1. slab of AlN(0001) passivated with NH$_{2}$ on ¾ of its uppermost Al atoms and NH$_{3}$ on the remaining ¼, at an added HCl coverage of 2.0 per nm², 1.00 nm² cell: RPBE//r2SCAN+rVV10 (remark: a rebuilt layer, which a real surface needn't reach; the polar slab has an unscreened field) shift of the vacuum level from the unmodified surface (against the potential deep in the slab) 0.72 eV